Computed values

Q: What does ωB97M-V//ωB97X-D3(BJ) give for the gas-phase insertion Pt(CH3)3Cp + SiH2 → Pt(SiH2CH3)(CH3)2Cp (remark: this method missed its lab check on activation energies)?
A: The enthalpy barrier at 298 K with respect to the free reactants on the singlet potential energy surface is 8.0 kJ mol⁻¹.

Q: What does r2SCAN give for (11-24)[1-100] STGB in hcp Os (remark: not checked against measurements)?
A: The work of separation is 5.92 J/m2.

Q: What does HSE06 give for a copper-for-indium substitution (CuIn) in cubic indium monophosphide (F-43m, #216) (lowest formation energy configuration for each q)?
A: The (-/2-) level relative to the valence band maximum is 0.67 eV, the ∂(ε(-1/-2) − E_VBM)/∂P is 5 meV/GPa and the d(EC − ET)/dp, -1/-2 level is 84 meV/GPa.

Q: What does RPBE//rev-vdW-DF2 give for the dissociation of adsorbed TiNBr3 into adsorbed TiNBr2 and Br on the N/Ti-terminated TiN(100) surface (remark: this method puts whole depositions too far uphill)?
A: The ΔEr (each adsorbed species calculated separately) is -0.06 eV.

Q: What does optB88-vdW//r2SCAN+rVV10 give for the reaction O-H* + MoOF4 → O-MoOF3* + HF at a full inhibitor layer of (dimethylamino)trimethylsilane (bound by SiMe3(NMe2) + H* → SiC3H9* + C2H7N; 2.8 per nm²) on amorphous SiO2 with 4.1×10¹⁴ OH/cm² (in-plane cell area 1.45 nm²) (remark: not checked against measurements; one patch of a glass that a learned potential made; the slab has a lower form)?
A: The reaction energy to the adsorbed products, relative to the separated reactants is 0.17 eV and the ΔE, separated reactants → separated products is 0.16 eV.

Q: What does rev-vdW-DF2 give for the Langmuir–Hinshelwood step MoO2Cl2* + BH2* → MoO2Cl* + BH2Cl* on Mo(321) (remark: this method puts whole depositions too far uphill)?
A: The ΔEr (each adsorbed species calculated separately) is 0.88 eV.

Q: What does PBEsol give for Hg segregated at the Σ5 (210)[001] symmetric tilt grain boundary in fcc Al (0.89 nm² per solute atom) (remark: only its sign in r2SCAN was checked against measurements)?
A: The Rice-Wang change in work of separation per solute atom, solute at its most stable site on either fracture surface (negative if embrittling) is -0.47 eV.

Task: estimate the CCSD(T)//ωB97X-D3(BJ) result for the gas-phase dissociative ionization e⁻ + Ta(OMe) → Ta⁺ + OCH3 + 2 e⁻ (remark: not checked against measurements; spin-contaminated; an atom's spin-orbit lowering may be too small).
Answer: 0 K thermochemical limit for the reaction 12.07 eV

Q: What does ωB97M-V//PBE0-D3(BJ) give for the gas-phase reaction WO2Br2 + NH3 → WO2Br(NH2) + HBr (remark: not checked against measurements; the barrier from the reactants' complex may be much higher)?
A: The one-step barrier height in enthalpy at 298 K with respect to the free reactants is 66.6 kJ mol⁻¹, the Δ‡G (one step, 298 K, 1 bar, from separated reactants) is 109 kJ mol⁻¹, the Δ‡G (one step, 500 K, 1 bar, from separated reactants) is 138 kJ mol⁻¹ and the Δ‡G (one step, 700 K, 1 bar, from separated reactants) is 168 kJ mol⁻¹.

Q: What does r2SCAN give for hexagonal AlN (aluminium nitride) (P63mc, #186) (wurtzite-type, under isotropic tension) (remark: not checked against measurements)?
A: The theoretical isotropic tensile strength σth (first peak in true stress) is 37.7 GPa, the average linear strain (engineering) at peak stress is 13.5 % and the ideal strength normalized by the triaxial modulus 3B is 0.059.

Task: estimate the HSE06 result for V_O + H near the interface of a-SiO2 on a-InGaZnO4 (5.6 Å into the a-SiO2 from interface 1) (remark: one site in one model; the passivant doesn't stay bonded at the defect; an unsure charge correction; its depth differs with its charge; not checked against measurements).
Answer: E_bind (> 0 if bound) relative to interstitial H 4.1 Å into amorphous SiO2, EF at VBM (a-InGaZnO4) 0.78 eV

Q: What does RPBE//r2SCAN+rVV10 give for the reaction HfCp(NMe2)3 → Hf(NMe2)3* + C5H5* (HfCp(NMe2)3 = (cyclopentadienyl)tris(dimethylamido)hafnium) on bare Co(0001) (0.84 nm² cell) (remark: r2SCAN+rVV10 missed its lab check on barriers; crowded by its periodic images; from a constrained structure, not a true saddle)?
A: The reaction barrier from the adsorbed state is -0.85 eV.

Q: What does LAK ΔSCF on r2SCAN geometries give for the O atom (of those within 4 Å) whose 1s level changes most at an O vacancy holding one H (charge +1) in low-density a-InGaZnO4 (ρ = 4.75 g/cm³) (remark: not checked against measurements; a learned potential made the glass; without the cell's charged background, about 0.2 eV higher per unit of positive charge; some sites include a lasting rearrangement of the glass)?
A: The mean O 1s binding energy of the 4 sites bound to 1 In, 1 Ga and 1 Zn minus that of all O atoms in the defect-free film is 0.06 eV and the O 1s XPS binding energy shift from the oxygen average of the defect-free film, mean of the 3 sites coordinated to 1 In and 3 Zn is 0.10 eV.

Q: What does r2SCAN+rVV10 give for AlN:Zn,V (8.33 and 4.17 cat%, respectively), layered hexagonal structure with the layers fixed flat (0 GPa, Al42Zn4V2N48 quasirandom supercell, single configuration)?
A: The average Bader charge of Al is 2.53 e, the average Bader charge of Zn is 1.17 e, the average Bader charge of V is 2.02 e and the average Bader charge of N is -2.39 e.

Q: What does scalar-relativistic r2SCAN give for a neutral Ba atom interacting with a neutral Au atom in vacuum (lowest-energy electronic state found)?
A: The E_HOMO at R = 0.9 Å is -2.27 eV, the E_HOMO at R = 1 Å is -2.00 eV, the E_HOMO at R = 1.1 Å is -2.23 eV, the E_HOMO at R = 1.2 Å is -2.37 eV, the E_HOMO at R = 1.3 Å is -2.42 eV and the E_HOMO at R = 1.4 Å is -2.41 eV.

Task: estimate the r2SCAN+rVV10 result for one Mn atom on free-standing monolayer 1T-PtS2 with two S vacancies, one in each face and as close as they can be (at the transition state for passing through).
Answer: distortion energy of the sheet 3.76 eV

Task: estimate the DD-PBE0 on HSE06 geometries result for the nitrogen-hydrogen pair (N_{O}–H_{i}) in bixbyite diindium trioxide (Ia-3, #206) (charge +1, spin 1/2, about C1 symmetry, nucleus: In with 4 O at 2.07 to 2.23 Å and 1 N at 2.15 Å, 2.15 Å from the atom with the most spin) (remark: this charge is never the stable one).
Answer: ¹¹⁵In nuclear quadrupole coupling constant 156 MHz and net unpaired spin inside the atomic Voronoi polyhedron -0.007 electrons

Task: estimate the PBEsol + Boltzmann transport with a constant mean free path result for Zr3Au2Al (Fd-3m) (r2SCAN structure) (remark: the same calculation in r2SCAN missed its lab check).
Answer: single-band carrier concentration at 295 K from the absolute value of the mean RH 1.30 ×10²² cm⁻³ and 295 K Hall mobility per nm of MFP 1.66 cm2/V·s

Q: What does transition-state theory on optB88-vdW//r2SCAN+rVV10 give for MoCl5 adsorbed on a full inhibitor layer of acetylacetone (enol) (bound by Hacac → C5H7O2* + ½ H2; 2.5 per nm²) on pristine Ru(0001) (10 Pa gas pressure, 1.57 nm² cell) (remark: not checked against measurements; it binds more strongly between the inhibitors; the adsorbed precursor is ionized, so this holds only at about one per cell; with estimated vibrations)?
A: The log10 θeq of the intact molecule at 400 °C, neglecting reactions is -0.6.

Q: What does r2SCAN give for tin-doped In2O3 (Ia-3) containing 9.5×10²⁰ cm⁻³ of substitutional Sn_In (3.12% of that sublattice) (ordered array of neutral impurities, 6 nearest-neighbor O, pure host's r2SCAN lattice, local symmetry -3, spin-orbit coupling neglected) (remark: not checked against measurements; another form is close in energy, and other methods may prefer it)?
A: The VBM shift upon doping, with host-core alignment is -0.039 eV, the Bloch spectral weight of the VB edge is 96 %, the fraction of the valence band edge state on tin is 0.1 %, the EC(doped) − EC(undoped) with the host cores aligned is -0.092 eV, the CBM spectral weight is 99 % and the Sn contribution to the conduction band minimum is 2.3 %.

Task: estimate the PBEsol ΔSCF on r2SCAN+rVV10 geometries result for a C atom (bonded to 3 H and Ga; C-Ga 1.99 Å) of intact adsorbed GaMe3 on bare monoclinic HfO2(-111) (coverage 0.76 per nm²) (remark: not checked against measurements).
Answer: C 1s XPS chemical shift vs. gas-phase Ga(CH3)3 (C bonded to 3 H and Ga) -1.04 eV

Task: estimate the LC-ωPBE-D3(BJ)/SMD//B3LYP-D4 result for the aqueous cleavage of the In-O bond of [In(OH)3-OSi(OH)3]⁻ (a cluster model of a silicate of In) by water (hydrolysis in pure water, 3 additional explicit water molecules) (remark: this method missed its lab check; the change with temperature is unreliable; the metal has fewer neighbors than in many solids, so may react far more easily than its film; the metal may hold too few waters; ωB97M-V's barriers on metals are below measured ones; forms with a further bridge, which can be much lower, were left out).
Answer: lg(k/s⁻¹) per bond from Eyring theory in pure H2O at 80 °C 7.7 and lg(k/s⁻¹) per bond from Eyring theory in pure H2O at 160 °C 6.8

Q: What does LDA give for polar orthorhombic (Pca21) ZrO2 with Gd on 6.25% of the cation sites and compensating vacancies on 1.56% of the O sites (polar-phase (111) in-plane lattice, ε∥ = +2%, this phase in its lowest-energy epitaxial orientation, single quasirandom Zr30Gd2O63 supercell) (remark: not checked against measurements)?
A: The minimum pseudocubic lattice parameter is 5.084 angstrom, the intermediate pseudocubic lattice parameter is 5.109 angstrom and the longest pseudocubic lattice parameter is 5.247 angstrom.

Q: What does rev-vdW-DF2 give for SiF adlayer/C49-TiSi2(021) (Si-terminated, a < c < b) (slab cell with a surface area of 1.36 nm²)?
A: The WF at 0.7 per nm² is 5.03 eV, the average Bader charge per adsorbate at a coverage of 0.7 nm⁻² is -0.24 e, the WF at 2.2 per nm² is 5.31 eV, the average Bader charge per adsorbate at a coverage of 2.2 nm⁻² is -0.24 e, the WF at 3.7 per nm² is 5.60 eV and the average Bader charge per adsorbate at a coverage of 3.7 nm⁻² is -0.20 e.

Task: estimate the scalar-relativistic r2SCAN result for a neutral Ge atom interacting with a neutral Y atom in vacuum (lowest electronic state found, interaction energy divided by the bare nuclear Coulomb repulsion) (remark: not checked against measurements).
Answer: screening function Φ(R = 0.3 Å) 0.134, screening function Φ(R = 0.35 Å) 0.105, screening function Φ(R = 0.4 Å) 0.0835, screening function Φ(R = 0.45 Å) 0.0670, screening function Φ(R = 0.5 Å) 0.0549 and screening function Φ(R = 0.6 Å) 0.0363

Q: What does r2SCAN give for interstitial H in amorphous In-Ga-Zn oxide (In:Ga:Zn = 5:1:6) (162-atom sample no. 5, Fermi level at the conduction band minimum, against ½H2) (remark: a learned potential made the glass; the activation energy is too high, to judge by measurements)?
A: The formation plus migration energy for long-range diffusion, from the lowest-energy site, charge state +1 is -0.14 eV.

Task: estimate the r2SCAN result for rock-salt LaS (Fm-3m) (remark: without dispersion, so weakly bound layers or chains may lie too far apart).
Answer: unit-cell parameter a 5.890 angstrom
In experiments on it, a = 5.852 Å (fcc).

Task: estimate the r2SCAN+rVV10 result for monolayer MoS2 with 8.6 × 10¹⁴ cm⁻² of its sulfur atoms replaced by fluorine (1.40 nm² slab cell) (remark: a rebuilt layer, which a real surface needn't reach; from a provisional projection).
Answer: mean ICOHP of the intact Mo–S back bonds before modification, for surface Mo bonded to 2 F of the added atoms -3.46 eV and final-state average ICOHP of the unbroken back bonds to S of surface Mo atoms having 2 added F neighbors -3.54 eV

Task: estimate the optB88-vdW//rev-vdW-DF2 result for the elementary step CHCHCH* + * → C2H2* + CH* on tetragonal MoSi2(112) with Si termination (remark: the same calculation in rev-vdW-DF2 missed its lab check; the surface itself rearranges).
Answer: forward barrier Ea,fwd, referenced to the adsorbed reactant 1.17 eV

Task: estimate the ωB97X-D3(BJ) result for the gas-phase reaction HfCpCl3 + HOSiH2OSiH2OH → Hf(OSiH2OSiH2OH)Cl3 + CpH (path: direct proton transfer from the second OH; second reactant: a molecular model of a pair of neighbouring silanols; surface modeled: silica).
Answer: singlet TS entropy with respect to the isolated reactants (step 1 of 2, 298 K, 1 bar) -227.0 J/(mol K) and ZPE correction to the TS enthalpy relative to the isolated reactants (singlet surface, step 1 of 2) -9.6 kJ mol⁻¹

Task: estimate the r2SCAN result for tetragonal (P42/nmc) ZrO2 with Y on 12.5% of the cation sites and compensating vacancies on 3.12% of the O sites, with the dopants clustered on neighbouring sites (stress-free, Zr28Y4O62 cell) (remark: the same calculation in r2SCAN+rVV10 missed its lab check; the polar phase is strongly distorted).
Answer: total energy relative to the ferroelectric orthorhombic phase (Pca21) -24.4 meV per formula unit

Task: estimate the BEEF-vdW on rev-vdW-DF2 geometries result for an ordered monolayer of the carboxylic acid C13H10O2 (R-COOH → RCOO* + H*, R = biphenyl-4-yl, H* on a surface anion) on clean (101) facet of anatase-phase TiO2 (surface density 2.58 molecules per nm², 1 in each cell) (remark: not checked against measurements).
Answer: energy change per molecule on reaction of the gas with the uncoated surface (negative if energy is released) -1.32 eV